Simulation summary

Calculations on a vacancy of O in wurtzite BeO in P63mc (charge -2) with r2SCAN (remark: leaves out electrons in basins with no nucleus) yield a Be Bader charge (mean of 2 atoms, 1.2 Å from defect centre) of 1.59 e, a Bader charge of one Be atom 1.6 Å from the defect center of 1.66 e, a Bader charge of one Be atom 1.7 Å from the defect center of 0.34 e, a Bader charge of one Be atom 2.1 Å from the defect center of 1.66 e, an O Bader charge (mean of 2 atoms, 2.6 Å from defect centre) of -1.74 e and an O Bader charge (mean of 5 atoms, 2.7 Å from defect centre) of -1.74 e.